Within DFT-HSE06, tetragonal AgBa2 (I4/mcm) (lattice fixed to that of Ca2Ag) is found to have a calculated VBM–CBM gap of 0.00 eV. Within BLYP, cubic double perovskite WZnBa2O6 (+3.6% (110) biaxial strain, out-of-plane dimension fixed) is found to have a ΔE vs. the undeformed cell of 27.91 meV atom⁻¹ and an average in-plane stress (σxx + σyy)/2 (tensile > 0) of 7.811 GPa. Ba3As2 (P-3m1) was studied in DFT (LDA), where its highest phonon frequency at q = 0 for the cell used in the calculation equals 139.6 1/cm. orthorhombic GeSiO4 (Cmmm) (P = 16 GPa) was studied in rigid-ion Morse (force field), where its volume equals 8.4 Å³/atom. Within PET-OMat-S (machine-learned potential), tetragonal Al8Mg (I4/mmm) is found to have a formation energy from the elements of 0.01 eV atom⁻¹. Within DFT-r2SCAN, trigonal GaB2As2Sb (P3m1) is found to have a volume of 18.1 Å³/atom. Within DFT-HSE06, orthorhombic Ni2TaHf3 (Fmm2) is found to have a formation energy from the elements of -0.24 eV atom⁻¹. trigonal Mg2SiO4 (P-3m1) (+3.6% uniaxial strain parallel to [11-20]) was studied in DFT-r2SCAN, where its ΔE vs. the undeformed cell equals 5.429 meV atom⁻¹ and its uniaxial stress (+ tensile, − compressive) equals 4.455 GPa.